Relaxed structures from a DFT study of interstitial O near the interface of amorphous SiO2 on amorphous InGaZnO4

They can include metastable forms and reference structures, such as a clean host or a free molecule. Learned potentials proposed many of the starting structures, and made any amorphous part.

A periodic cell (Ga20In20O151Si35Zn20), relaxed in r2SCAN:
246
Lattice="11 0 0 0 11 0 0 0 26.3236" pbc="T T T"
Si 9.319 10.088 0.108
O 4.747 10.304 0.083
O 7.625 9.979 0.173
O 9.762 0.561 0.437
O 6.721 1.905 0.404
O 1.554 7.487 0.528
Zn 8.84 2.156 0.633
O 4.637 3.766 0.586
Zn 0.46 5.793 0.593
Ga 6.287 0.17 0.728
O 2.165 2.51 0.737
O 2.094 10.435 0.816
In 5.415 5.813 0.937
O 9.555 6.033 1.007
O 6.658 7.482 1.171
O 10.007 9.051 1.18
In 8.654 7.58 1.926
Ga 0.936 8.742 1.907
Zn 3.017 3.892 1.979
In 1.917 1.015 2.206
O 9.067 3.241 2.201
O 1.085 4.746 2.197
O 6.084 10.8 2.492
O 4.328 5.422 2.688
Zn 4.643 9.393 2.69
O 2.726 8.474 2.832
Ga 10.711 3.628 2.877
O 10.975 7.497 3.094
O 0.759 10.267 3.149
O 6.032 2.863 3.154
O 0.486 2.039 3.348
O 3.536 10.943 3.32
O 3.179 2.55 3.44
Zn 7.891 2.509 3.511
Zn 3.692 7.014 3.74
O 8.194 8.564 3.695
Ga 5.592 4.53 3.782
O 7.053 5.649 3.919
Zn 0.828 5.927 3.898
Zn 7.432 10.304 3.867
In 5.065 1.223 3.994
O 8.6 0.826 4.234
O 5.162 8.238 4.236
Ga 2.277 9.854 4.159
O 10.385 4.559 4.502
In 10.683 0.613 4.665
In 9.994 8.189 4.816
O 2.447 6.156 4.927
Zn 6.861 7.425 4.865
Ga 2.598 2.229 5.169
O 6.182 10.904 5.27
O 1.806 0.575 5.402
O 4.809 4.601 5.449
In 8.418 4.966 5.411
O 7.34 3.143 5.541
O 2.704 9.02 5.71
O 10.669 9.839 5.78
O 4.307 1.922 5.918
O 8.63 6.983 5.881
Zn 5.049 9.335 5.949
O 0.234 7.01 6.127
In 7.977 1.245 6.349
O 10.163 1.884 6.298
O 1.914 3.58 6.262
Zn 10.922 3.681 6.306
Ga 3.193 4.995 6.265
Ga 1.938 7.539 6.514
Ga 5.677 3.495 6.712
O 6.26 7.957 6.879
O 9.512 4.778 7.282
In 2.051 10.506 7.258
O 3.051 6.386 7.435
O 8.249 10.483 7.398
Ga 10.066 6.623 7.543
O 6.199 1.825 7.602
O 6.692 4.889 7.577
O 4.285 10.172 7.564
Ga 4.558 0.988 7.658
Zn 10.108 9.825 7.655
Ga 7.571 8.831 7.828
O 4.071 3.908 7.912
O 2.807 1.288 8.24
O 1.631 8.627 8.188
Zn 10.432 1.68 8.312
Zn 5.783 6.596 8.271
O 9.258 8.125 8.31
O 8.55 2.209 8.44
O 0.379 0.015 8.462
Ga 2.46 3.064 8.481
Ga 8.042 4.025 8.572
O 0.626 3.258 8.737
O 0.419 6.161 8.817
Ga 6.89 1.458 9.402
In 2.36 6.958 9.396
O 4.441 7.658 9.388
O 6.873 9.132 9.522
O 5.095 0.739 9.688
Ga 10.876 4.655 9.701
In 4.801 9.642 9.731
Zn 4.896 4.099 9.835
O 6.687 3.307 9.897
O 9.038 4.871 9.904
Zn 1.006 9.622 9.968
O 6.461 6.164 10.224
O 3.162 3.092 10.295
O 3.609 5.615 10.562
O 2.88 10.126 10.725
O 7.776 0.675 10.837
In 8.411 9.513 10.834
O 10.344 10.233 10.788
In 3.187 1.146 10.93
Ga 4.969 6.833 11.116
O 1.47 7.973 11.113
Ga 8.008 5.816 11.168
O 9.864 2.526 11.36
O 0.654 4.958 11.351
Zn 2.564 4.38 11.647
O 9.013 7.282 11.648
Ga 10.55 0.844 11.677
In 7.825 2.663 11.748
O 1.278 1.437 11.903
O 4.814 8.559 11.955
O 5.786 2.471 12.332
In 0.15 6.894 12.348
O 7.743 4.61 12.532
Zn 10.745 3.776 12.626
O 5.211 5.751 12.739
In 2.725 8.911 12.724
O 7.568 9.419 12.728
O 3.642 1.106 13.018
O 9.922 0.052 13.316
Zn 7.905 0.2 13.512
Si 5.147 1.516 13.518
O 2.634 4.413 13.52
Ga 5.765 9.175 13.507
O 5.951 0.095 13.629
O 10.305 5.454 13.649
O 1.953 7.056 13.622
Zn 8.507 7.889 13.551
O 4.419 6.503 13.701
O 10.392 8.409 13.652
O 1.344 10.223 13.815
O 8.237 2.079 13.936
In 6.147 4.118 13.91
In 1.757 1.451 13.972
O 10.905 2.596 14.137
Si 10.774 9.894 14.118
Si 2.93 5.857 14.157
O 6.724 7.894 14.536
O 4.06 9.257 14.479
O 5.21 2.484 14.784
Si 9.478 2.502 14.921
Si 9.78 5.408 15.174
O 8.665 6.596 15.387
O 9.078 3.982 15.463
O 6.314 5.329 15.486
Si 7.016 6.73 15.649
O 10.268 10.028 15.662
O 3.096 5.813 15.758
O 2.147 1.875 15.876
Si 4.057 9.655 16.075
O 9.683 1.529 16.192
O 0.027 5.602 16.173
O 5.33 10.623 16.28
O 7.841 10.766 16.544
O 2.725 10.416 16.576
Si 9.441 0.001 16.656
O 4.296 8.384 17.025
Si 2.46 0.943 17.126
O 4.3 3.769 17.058
O 6.687 7.271 17.136
Si 3.467 5.135 17.173
Si 6.449 0.216 17.263
O 6.265 1.821 17.393
Si 0.5 5.47 17.7
Si 4.903 2.552 17.919
O 2.003 4.879 17.856
Si 5.27 7.447 17.91
O 3.755 1.413 17.993
O 4.399 6.1 18.097
O 1.235 0.959 18.179
O 9.926 10.741 18.166
O 0.477 6.977 18.307
O 10.462 4.537 18.525
O 6.368 10.582 18.755
Si 10.908 0.701 19.032
O 10.042 2.042 19.305
O 5.711 8.094 19.338
O 5.286 3.109 19.4
O 2.529 8.091 19.607
Si 1.076 7.378 19.739
Si 10.285 3.552 19.791
Si 5.802 9.62 19.914
O 4.268 9.948 20.341
O 0.305 0.03 20.438
O 3.096 4.06 20.48
O 0.092 8.408 20.503
O 1.26 6.043 20.623
O 0.623 3.517 20.688
Si 4.677 3.856 20.676
O 9.061 4.073 20.736
O 5.289 5.346 20.883
Si 3.275 8.794 20.872
Si 1.726 4.588 21.119
Si 0.569 9.724 21.332
O 6.659 9.783 21.269
O 4.019 7.629 21.735
O 2.127 9.528 21.743
O 4.94 2.992 22.018
Si 5.001 6.392 22.08
Si 8.789 3.942 22.322
O 6.454 6.962 22.458
O 7.512 3.006 22.588
O 1.872 4.708 22.72
O 10.766 9.861 22.705
Si 6.692 10.353 22.802
O 6.014 0.819 22.91
O 8.88 8.032 22.86
Si 6.064 2.418 23.018
O 10.137 3.408 23.033
O 8.511 5.395 23.055
O 8.271 10.59 23.128
Si 7.834 6.875 23.248
O 4.348 5.542 23.327
Si 9.396 9.478 23.42
Si 2.899 5.052 23.905
O 6.027 9.349 23.857
O 5.722 2.888 24.534
Si 10.564 3.43 24.601
O 2.361 6.344 24.739
O 0.731 2.34 24.839
O 2.959 3.692 24.8
O 7.573 6.928 24.859
O 9.694 9.425 24.999
O 2.99 0.919 25.135
O 2.837 9.083 25.085
O 10.906 4.923 25.187
Si 2.243 2.364 25.442
O 9.132 3.169 25.359
In 8.706 5.267 25.653
Si 2.755 7.574 25.72
In 6.184 8.457 25.661
Si 3.151 10.473 25.906
Si 5.933 3.219 26.101
O 4.309 7.282 26.201
O 6.869 4.556 26.313

A periodic cell (Ga20In20O151Si35Zn20), relaxed in r2SCAN:
246
Lattice="11 0 0 0 11 0 0 0 26.3236" pbc="T T T"
Si 9.309 10.099 0.097
O 4.747 10.321 0.059
O 7.617 9.997 0.175
O 9.767 0.575 0.389
O 6.721 1.914 0.408
O 1.546 7.515 0.514
Zn 8.841 2.163 0.599
O 4.64 3.782 0.561
Zn 0.467 5.814 0.553
Ga 6.271 0.183 0.731
O 2.155 2.556 0.711
O 2.094 10.476 0.814
In 5.404 5.822 0.918
O 9.567 6.059 0.976
O 6.663 7.476 1.137
O 9.992 9.075 1.181
In 8.649 7.58 1.917
Ga 0.898 8.762 1.904
Zn 2.989 3.918 1.977
O 9.009 3.3 2.132
In 1.893 1.065 2.186
O 1.058 4.785 2.177
O 6.047 10.816 2.494
O 4.287 5.452 2.662
Zn 4.609 9.423 2.702
Ga 10.652 3.682 2.821
O 2.686 8.508 2.826
O 5.966 2.89 3.131
O 10.918 7.538 3.096
O 0.394 2.064 3.244
O 0.703 10.286 3.155
O 3.512 10.974 3.324
O 3.121 2.55 3.411
Zn 7.831 2.58 3.448
Zn 3.654 7.034 3.713
O 8.126 8.572 3.661
Ga 5.548 4.556 3.773
Zn 7.431 10.34 3.834
O 7.005 5.686 3.896
Zn 0.773 5.955 3.875
In 5.037 1.25 4.022
Ga 2.239 9.91 4.134
O 8.52 0.915 4.182
O 5.106 8.27 4.263
O 10.284 4.633 4.424
In 10.608 0.683 4.608
In 9.922 8.254 4.803
O 2.377 6.245 4.92
Zn 6.809 7.458 4.853
Ga 2.536 2.258 5.159
O 6.208 10.918 5.284
O 1.685 0.616 5.393
O 4.76 4.639 5.418
In 8.342 4.984 5.408
O 7.255 3.183 5.537
O 2.604 9.129 5.711
O 10.14 10.013 5.776
O 4.214 1.862 5.911
O 8.565 7.011 5.877
O 1.771 3.701 5.997
Zn 5.036 9.387 5.964
O 0.183 7.153 6.127
O 10.106 1.95 6.242
Zn 10.847 3.752 6.212
Ga 3.117 4.995 6.246
In 7.922 1.266 6.317
Ga 1.937 7.581 6.416
Ga 5.582 3.524 6.739
O 6.143 7.978 6.961
O 9.465 4.82 7.255
O 3.181 6.536 7.337
In 2.009 10.619 7.279
Ga 9.943 6.702 7.478
O 6.131 1.87 7.59
O 4.22 10.152 7.587
O 3.929 3.953 7.72
O 6.566 4.907 7.666
Zn 9.891 10.003 7.703
Ga 4.531 0.981 7.752
O 7.887 10.669 7.817
Zn 5.274 6.473 8.048
Ga 7.427 8.816 7.98
O 1.583 8.728 8.174
O 2.793 1.362 8.324
Zn 10.494 1.83 8.254
O 9.177 8.239 8.262
O 0.288 0.077 8.436
O 8.571 2.232 8.357
Ga 7.924 3.993 8.621
Ga 2.597 3.203 8.753
O 0.706 3.322 8.824
O 0.264 6.276 8.772
Ga 7.055 1.202 9.233
In 2.196 7.094 9.315
Ga 10.817 4.744 9.642
O 4.343 7.426 9.607
O 5.173 0.562 9.666
O 6.831 8.841 9.736
In 4.797 9.476 9.72
O 2.681 5.156 9.804
O 6.79 3.068 9.938
O 8.956 4.893 9.893
Zn 0.938 9.633 9.956
O 3.396 2.894 10.457
Zn 5.166 3.819 10.674
O 6.238 5.709 10.744
O 2.901 9.998 10.736
O 7.769 0.51 10.809
O 10.374 10.245 10.876
In 3.247 0.967 10.989
O 3.53 5.268 11.019
In 8.426 9.459 10.951
O 1.408 7.97 11.126
Ga 7.99 5.715 11.283
O 9.796 2.422 11.392
O 0.418 4.894 11.397
Ga 4.839 6.681 11.382
Zn 2.074 3.849 11.622
O 8.953 7.23 11.703
Ga 10.641 0.845 11.795
In 7.773 2.42 11.765
O 1.345 1.612 11.921
O 4.815 8.434 12.081
O 5.71 2.531 12.323
In 0.228 6.827 12.397
Zn 10.252 3.864 12.632
O 7.869 4.423 12.636
In 2.739 8.845 12.753
O 7.652 9.419 12.911
O 3.625 1.095 13.104
O 4.652 5.608 13.152
O 9.999 0.036 13.401
O 2.261 6.782 13.403
Si 5.135 1.519 13.536
O 2.467 4.074 13.525
Ga 5.817 9.158 13.545
O 5.974 0.122 13.567
Zn 8.578 7.82 13.613
O 10.23 5.524 13.712
O 10.469 8.357 13.688
Zn 7.971 0.133 13.79
O 1.429 10.134 13.752
Si 3.17 5.513 13.911
In 1.88 1.989 14.017
In 6.154 4.172 13.963
O 8.226 2.027 14.059
O 10.842 2.685 14.108
Si 10.889 9.857 14.132
O 6.681 7.697 14.44
O 4.133 9.186 14.516
O 5.232 2.498 14.787
Si 9.489 2.511 14.99
Si 9.785 5.426 15.256
O 3.439 5.595 15.511
O 8.699 6.633 15.508
O 9.1 3.991 15.558
O 6.424 5.265 15.612
Si 7.043 6.711 15.688
O 10.404 9.995 15.695
O 2.117 1.99 15.994
Si 4.099 9.673 16.079
O 9.79 1.518 16.227
O 0.09 5.629 16.16
O 5.427 10.585 16.246
O 2.783 10.496 16.496
O 7.938 10.751 16.457
Si 9.55 10.976 16.651
Si 3.621 5.082 17.035
O 4.432 3.706 17.08
O 6.681 7.398 17.099
O 4.26 8.456 17.116
Si 6.548 0.162 17.238
Si 2.5 0.971 17.152
O 6.353 1.758 17.419
O 2.131 4.915 17.677
Si 0.62 5.485 17.665
Si 5.277 7.483 17.908
O 3.825 1.38 18.012
Si 4.997 2.496 17.958
O 4.477 6.09 17.982
O 1.308 0.882 18.241
O 9.959 10.727 18.184
O 0.592 6.988 18.28
O 10.612 4.536 18.51
O 6.487 10.485 18.708
Si 10.945 0.684 19.054
O 10.105 2.051 19.274
O 5.376 3.064 19.435
O 5.734 8.054 19.363
O 2.613 8.113 19.601
Si 1.172 7.38 19.722
Si 10.356 3.557 19.77
Si 5.879 9.592 19.905
O 4.354 9.969 20.328
O 3.128 3.982 20.428
O 0.272 0.024 20.481
O 0.18 8.388 20.506
O 1.365 6.019 20.558
O 0.663 3.505 20.707
Si 4.709 3.834 20.673
O 9.112 4.087 20.687
O 5.259 5.351 20.867
Si 3.342 8.832 20.865
Si 1.791 4.566 21.093
Si 0.617 9.715 21.345
O 6.739 9.78 21.25
O 4.054 7.662 21.748
O 2.192 9.585 21.714
O 4.956 3.003 22.036
Si 5.024 6.407 22.069
Si 8.821 3.959 22.274
O 6.491 6.965 22.401
O 7.536 3.029 22.534
O 1.945 4.733 22.685
O 10.841 9.801 22.738
O 8.905 8.037 22.837
Si 6.762 10.364 22.781
O 6.077 0.827 22.879
Si 6.107 2.426 23.005
O 10.158 3.42 22.999
O 8.541 5.408 23.004
O 8.344 10.605 23.096
Si 7.857 6.88 23.215
O 4.394 5.579 23.341
Si 9.437 9.467 23.415
O 6.097 9.359 23.834
Si 2.937 5.081 23.897
O 5.773 2.889 24.523
Si 10.572 3.447 24.57
O 2.371 6.369 24.723
O 0.748 2.365 24.803
O 2.982 3.717 24.781
O 7.577 6.921 24.821
O 9.68 9.404 25.002
O 2.998 0.948 25.126
O 2.825 9.114 25.08
O 10.909 4.941 25.155
O 9.139 3.18 25.322
Si 2.252 2.395 25.422
In 8.707 5.273 25.639
In 6.197 8.466 25.643
Si 2.752 7.602 25.71
Si 3.147 10.502 25.901
Si 5.944 3.23 26.094
O 4.306 7.311 26.192
O 6.878 4.566 26.31

A periodic cell (Ga20In20O151Si35Zn20), relaxed in r2SCAN:
246
Lattice="11 0 0 0 11 0 0 0 26.3236" pbc="T T T"
Si 9.323 10.078 0.105
O 4.762 10.296 0.053
O 7.631 9.97 0.167
O 9.774 0.55 0.431
O 6.732 1.89 0.404
O 1.547 7.479 0.5
Zn 8.845 2.144 0.609
O 4.651 3.746 0.568
Zn 0.453 5.782 0.574
Ga 6.291 0.156 0.729
O 2.172 2.508 0.715
O 2.104 10.438 0.787
In 5.413 5.797 0.916
O 9.547 6.027 0.978
O 6.642 7.474 1.154
O 10 9.037 1.177
In 8.635 7.567 1.899
Ga 0.924 8.718 1.886
Zn 3.006 3.88 1.97
In 1.898 1.007 2.178
O 9.039 3.232 2.181
O 1.059 4.721 2.174
O 6.08 10.777 2.49
O 4.32 5.399 2.665
Zn 4.646 9.37 2.694
O 2.731 8.456 2.801
Ga 10.687 3.604 2.855
O 10.967 7.47 3.065
O 0.746 10.246 3.108
O 6.017 2.833 3.151
O 0.446 2.007 3.311
O 3.53 10.935 3.285
O 3.143 2.541 3.431
Zn 7.871 2.473 3.48
Zn 3.685 6.994 3.718
O 8.174 8.545 3.673
Ga 5.577 4.503 3.767
O 7.034 5.624 3.903
Zn 0.796 5.893 3.872
Zn 7.417 10.283 3.877
In 5.045 1.201 3.999
Ga 2.265 9.85 4.111
O 8.57 0.819 4.239
O 5.158 8.21 4.246
O 10.362 4.517 4.492
In 10.653 0.602 4.655
In 9.972 8.161 4.776
O 2.423 6.117 4.875
Zn 6.85 7.399 4.876
Ga 2.567 2.208 5.16
O 6.167 10.886 5.278
O 1.77 0.554 5.358
O 4.79 4.567 5.429
In 8.406 4.932 5.382
O 7.296 3.14 5.575
O 2.705 9.011 5.652
O 10.655 9.809 5.734
O 8.614 6.947 5.842
O 4.27 1.889 5.902
Zn 5.051 9.304 5.969
O 0.216 6.97 6.075
Ga 3.169 4.957 6.225
O 10.119 1.854 6.312
O 1.862 3.561 6.25
Zn 10.87 3.649 6.323
In 7.932 1.238 6.368
Ga 1.922 7.527 6.419
Ga 5.645 3.504 6.731
O 6.257 7.946 6.929
In 2.027 10.466 7.203
O 9.462 4.766 7.289
O 3.129 6.425 7.307
O 8.236 10.473 7.399
Ga 10.046 6.605 7.501
O 6.136 1.827 7.623
Zn 10.084 9.775 7.597
O 4.257 10.148 7.566
Ga 4.5 0.973 7.657
O 6.617 4.9 7.65
O 3.988 3.892 7.878
Ga 7.549 8.838 7.883
O 1.595 8.592 8.108
O 2.73 1.263 8.154
Zn 10.355 1.654 8.349
O 9.242 8.096 8.275
Ga 2.379 3.024 8.446
Zn 5.757 6.606 8.366
O 0.338 10.994 8.393
O 8.487 2.218 8.469
Ga 7.988 4.035 8.613
O 0.435 6.109 8.743
O 0.546 3.241 8.775
In 2.402 6.896 9.204
Ga 6.79 1.5 9.434
O 4.426 7.641 9.439
O 6.855 9.178 9.573
O 4.994 0.737 9.696
Ga 10.8 4.689 9.701
In 4.739 9.632 9.745
Zn 4.833 4.072 9.815
O 6.621 3.332 9.933
O 8.961 4.928 9.936
Zn 0.907 9.839 9.924
O 3.084 3.033 10.246
O 6.337 6.194 10.418
O 3.601 5.508 10.496
O 2.789 10.141 10.74
O 10.234 10.505 10.769
O 7.601 0.753 10.902
In 8.335 9.718 10.907
In 3.117 1.143 11.008
O 2.107 7.617 11.131
Ga 7.937 5.866 11.241
O 0.792 8.31 11.177
Ga 4.789 6.78 11.264
O 0.531 5.012 11.377
O 9.732 2.566 11.468
Zn 2.396 4.354 11.51
O 8.958 7.298 11.736
Ga 10.543 0.95 11.874
In 7.698 2.698 11.857
O 1.246 1.635 12.012
O 4.782 8.555 12.029
O 5.652 2.535 12.355
In 0.073 6.871 12.519
O 7.526 4.677 12.597
Zn 10.591 3.832 12.654
In 2.736 8.959 12.807
O 7.562 9.522 12.829
O 3.577 1.099 13.086
O 4.464 5.82 13.075
O 9.916 0.044 13.427
O 2.406 4.22 13.454
Ga 5.764 9.235 13.527
Si 5.077 1.563 13.555
O 2.052 6.927 13.585
Zn 8.468 7.932 13.57
O 5.917 0.172 13.698
O 10.141 5.447 13.71
Zn 7.902 0.231 13.751
O 10.342 8.39 13.821
O 1.355 10.143 13.781
In 5.848 4.288 13.874
Si 3.037 5.678 13.94
In 1.893 2.083 14.016
O 8.202 2.115 14.04
O 10.833 2.696 14.205
Si 10.823 9.889 14.189
O 6.646 7.796 14.423
O 4.092 9.217 14.53
O 5.035 2.584 14.782
Si 9.433 2.559 15.027
Si 9.696 5.441 15.264
O 6.292 5.335 15.524
O 3.406 5.625 15.514
O 8.614 6.643 15.496
O 9.035 4.017 15.623
Si 6.965 6.752 15.645
O 10.401 10.079 15.757
O 2.112 2.064 15.993
Si 4.041 9.701 16.098
O 0.011 5.681 16.157
O 9.682 1.564 16.271
O 5.38 10.577 16.301
O 2.735 10.551 16.487
O 7.894 10.746 16.497
Si 9.495 0.019 16.697
Si 3.574 5.107 17.043
Si 2.462 1.027 17.145
O 4.4 3.746 17.103
O 6.596 7.426 17.063
O 4.162 8.467 17.121
Si 6.509 0.177 17.262
O 6.309 1.778 17.394
O 2.072 4.927 17.65
Si 0.567 5.514 17.651
Si 5.21 7.512 17.898
O 3.784 1.415 18.023
Si 4.966 2.519 17.955
O 4.412 6.12 17.999
O 1.252 0.946 18.214
O 9.907 10.768 18.23
O 0.578 7.008 18.288
O 10.569 4.567 18.513
O 6.452 10.541 18.752
Si 10.919 0.722 19.069
O 10.071 2.079 19.314
O 5.695 8.087 19.343
O 5.372 3.068 19.434
O 2.607 8.127 19.62
Si 1.163 7.396 19.728
Si 10.333 3.592 19.779
Si 5.856 9.609 19.921
O 3.125 4.001 20.413
O 4.34 9.981 20.376
O 0.306 0.05 20.478
O 0.169 8.41 20.503
O 1.359 6.041 20.577
O 0.654 3.532 20.696
Si 4.704 3.84 20.669
O 9.105 4.13 20.714
O 5.262 5.353 20.869
Si 3.333 8.831 20.894
Si 1.789 4.58 21.086
Si 0.613 9.733 21.343
O 6.736 9.758 21.26
O 2.177 9.574 21.746
O 4.053 7.654 21.765
O 4.947 3.005 22.033
Si 5.025 6.4 22.078
Si 8.817 3.959 22.296
O 6.495 6.952 22.413
O 7.53 3.027 22.538
O 1.953 4.71 22.681
O 10.816 9.829 22.723
Si 6.744 10.352 22.786
O 6.065 0.82 22.863
O 8.908 8.029 22.856
Si 6.098 2.418 22.997
O 10.155 3.404 23.01
O 8.539 5.396 23.061
O 8.321 10.594 23.123
Si 7.854 6.879 23.237
O 4.401 5.559 23.346
Si 9.432 9.47 23.422
O 6.068 9.352 23.837
Si 2.943 5.055 23.894
O 5.769 2.867 24.521
Si 10.579 3.421 24.58
O 2.371 6.341 24.712
O 0.754 2.339 24.811
O 2.985 3.693 24.785
O 7.57 6.927 24.843
O 9.71 9.411 25.002
O 3.012 0.92 25.112
O 2.847 9.079 25.064
O 10.915 4.916 25.164
O 9.147 3.153 25.335
Si 2.263 2.363 25.421
In 8.71 5.255 25.62
In 6.179 8.456 25.645
Si 2.756 7.57 25.699
Si 3.163 10.472 25.884
Si 5.952 3.203 26.091
O 4.307 7.274 26.186
O 6.883 4.544 26.303

A periodic cell (Ga20In20O151Si35Zn20), relaxed in r2SCAN:
246
Lattice="11 0 0 0 11 0 0 0 26.3236" pbc="T T T"
Si 9.316 10.084 0.108
O 4.749 10.306 0.064
O 7.624 9.983 0.171
O 9.77 0.559 0.42
O 6.727 1.904 0.397
O 1.544 7.493 0.505
Zn 8.842 2.152 0.597
O 4.646 3.763 0.564
Zn 0.459 5.794 0.57
Ga 6.282 0.171 0.72
O 2.16 2.526 0.707
O 2.09 10.451 0.79
In 5.411 5.812 0.919
O 9.554 6.034 0.984
O 6.654 7.48 1.154
O 9.994 9.051 1.187
In 8.645 7.568 1.918
Ga 0.913 8.729 1.897
Zn 3.003 3.892 1.964
In 1.897 1.026 2.175
O 9.035 3.245 2.165
O 1.066 4.746 2.179
O 6.074 10.802 2.483
O 4.307 5.42 2.662
Zn 4.633 9.39 2.671
Ga 10.685 3.628 2.834
O 2.709 8.472 2.804
O 10.948 7.487 3.082
O 0.732 10.259 3.13
O 6.017 2.859 3.153
O 0.435 2.026 3.289
O 3.524 10.944 3.279
O 3.15 2.535 3.406
Zn 7.868 2.49 3.469
Zn 3.677 7.014 3.716
O 8.171 8.558 3.683
Ga 5.566 4.529 3.764
O 7.025 5.655 3.886
Zn 0.8 5.914 3.89
Zn 7.415 10.3 3.857
In 5.037 1.22 3.985
Ga 2.264 9.871 4.116
O 8.563 0.84 4.237
O 5.145 8.241 4.225
O 10.338 4.553 4.458
In 10.654 0.624 4.642
In 9.973 8.195 4.8
O 2.418 6.183 4.906
Zn 6.833 7.427 4.861
Ga 2.561 2.242 5.149
In 8.405 4.95 5.343
O 6.172 10.903 5.263
O 1.757 0.585 5.371
O 4.781 4.601 5.42
O 7.295 3.164 5.586
O 2.69 9.064 5.67
O 10.54 9.871 5.781
O 4.26 1.882 5.891
O 8.601 6.962 5.855
Zn 5.026 9.36 5.941
O 1.81 3.646 6.08
O 0.225 7.008 6.092
Ga 3.149 4.97 6.249
O 10.134 1.868 6.301
Zn 10.868 3.669 6.276
In 7.936 1.227 6.36
Ga 1.956 7.548 6.424
Ga 5.62 3.482 6.7
O 6.178 7.955 6.907
In 1.992 10.529 7.236
O 9.44 4.771 7.268
O 3.244 6.505 7.312
Ga 10.009 6.628 7.48
O 8.105 10.492 7.531
O 6.135 1.815 7.605
O 4.239 10.149 7.58
Ga 4.494 0.977 7.679
Zn 10 9.849 7.659
O 3.938 3.841 7.772
O 6.473 4.865 7.754
Ga 7.491 8.771 7.918
Zn 5.212 6.626 8.055
O 1.571 8.633 8.08
O 2.744 1.298 8.227
Zn 10.42 1.697 8.326
O 9.216 8.116 8.273
O 8.524 2.209 8.408
O 0.318 10.99 8.475
Ga 7.966 4.021 8.576
Ga 2.48 3.069 8.658
O 0.373 6.158 8.747
O 0.624 3.263 8.807
Ga 6.889 1.4 9.359
In 2.213 7.097 9.355
O 3.363 5.289 9.638
O 4.319 7.615 9.587
O 6.848 8.997 9.645
O 5.071 0.68 9.691
Ga 10.781 4.696 9.664
In 4.787 9.595 9.742
Zn 5.058 4.161 9.777
O 6.72 3.209 9.943
O 8.933 4.925 9.899
Zn 0.933 9.744 10.029
O 3.288 3.002 10.391
O 6.148 5.866 10.625
O 7.679 0.629 10.83
O 2.862 10.114 10.776
In 8.373 9.588 10.935
O 10.311 10.357 10.892
In 3.265 1.092 11.077
O 3.175 5.767 11.052
O 1.327 8.058 11.086
Ga 7.892 5.771 11.248
O 9.75 2.496 11.432
O 0.484 4.938 11.357
Ga 4.788 6.762 11.437
Zn 2.231 4.054 11.63
O 8.909 7.254 11.678
In 7.713 2.557 11.828
Ga 10.607 0.917 11.863
O 1.318 1.642 11.982
O 4.78 8.524 12.1
O 5.698 2.461 12.395
In 0.159 6.891 12.359
Zn 10.401 3.871 12.636
O 7.704 4.547 12.63
In 2.699 8.926 12.759
O 7.598 9.47 12.874
O 3.609 1.077 13.174
O 4.594 5.727 13.19
O 9.951 0.071 13.441
O 2.194 6.863 13.415
Si 5.123 1.519 13.62
O 2.457 4.157 13.55
Zn 8.513 7.861 13.567
Ga 5.773 9.198 13.588
O 5.954 0.12 13.725
O 10.228 5.527 13.681
O 10.404 8.39 13.681
Zn 7.939 0.175 13.8
O 1.375 10.157 13.782
In 6.001 4.207 13.921
In 1.883 2.041 14.045
Si 3.119 5.619 13.955
O 8.211 2.076 14.057
O 10.839 2.699 14.14
Si 10.837 9.878 14.156
O 6.654 7.739 14.435
O 4.081 9.201 14.554
O 5.143 2.537 14.845
Si 9.467 2.542 15.002
Si 9.764 5.456 15.228
O 8.663 6.65 15.466
O 9.097 4.024 15.565
O 6.378 5.283 15.574
O 3.388 5.676 15.551
Si 7.008 6.721 15.664
O 10.357 10.003 15.719
O 2.083 2.022 16.023
Si 4.05 9.685 16.117
O 9.75 1.538 16.235
O 0.058 5.684 16.151
O 5.377 10.588 16.313
O 2.739 10.518 16.533
O 7.9 10.772 16.478
Si 9.511 10.998 16.668
O 4.384 3.742 17.093
Si 3.581 5.121 17.063
O 6.645 7.402 17.08
O 4.212 8.458 17.142
Si 2.469 1 17.177
Si 6.516 0.186 17.264
O 6.32 1.784 17.416
O 2.088 4.947 17.692
Si 0.578 5.52 17.659
Si 5.256 7.497 17.913
O 3.797 1.413 18.031
Si 4.968 2.528 17.954
O 4.452 6.108 18.019
O 9.929 10.754 18.2
O 1.278 0.92 18.269
O 0.558 7.014 18.294
O 10.57 4.564 18.499
O 6.482 10.53 18.746
Si 10.911 0.713 19.071
O 10.067 2.077 19.289
O 5.367 3.093 19.428
O 5.737 8.077 19.359
O 2.598 8.126 19.613
Si 1.153 7.399 19.732
Si 10.333 3.587 19.764
Si 5.874 9.607 19.919
O 4.348 9.977 20.344
O 3.122 4.012 20.426
O 0.244 0.049 20.498
O 0.164 8.412 20.514
O 1.346 6.042 20.578
O 0.652 3.528 20.685
Si 4.703 3.855 20.67
O 9.104 4.126 20.699
O 5.262 5.367 20.871
Si 3.33 8.843 20.876
Si 1.779 4.583 21.089
O 6.735 9.774 21.267
Si 0.604 9.738 21.351
O 2.18 9.606 21.718
O 4.044 7.671 21.758
O 4.952 3.013 22.028
Si 5.015 6.416 22.075
Si 8.816 3.969 22.282
O 6.482 6.971 22.421
O 7.533 3.034 22.532
O 1.933 4.719 22.685
O 10.833 9.815 22.747
Si 6.753 10.366 22.793
O 6.072 0.833 22.874
O 8.901 8.039 22.851
Si 6.101 2.432 22.996
O 10.155 3.422 23.001
O 8.534 5.409 23.036
O 8.333 10.605 23.122
Si 7.85 6.886 23.23
O 4.385 5.573 23.338
Si 9.434 9.471 23.427
O 6.078 9.37 23.848
Si 2.931 5.065 23.892
O 5.77 2.891 24.516
Si 10.574 3.436 24.571
O 2.367 6.349 24.721
O 0.748 2.351 24.8
O 2.981 3.7 24.778
O 7.573 6.928 24.838
O 9.696 9.402 25.011
O 3.003 0.93 25.113
O 2.838 9.091 25.068
O 10.911 4.928 25.163
O 9.141 3.167 25.325
Si 2.255 2.375 25.415
In 8.71 5.266 25.628
In 6.189 8.461 25.648
Si 2.753 7.582 25.704
Si 3.152 10.482 25.888
Si 5.948 3.221 26.088
O 4.306 7.29 26.19
O 6.881 4.557 26.309
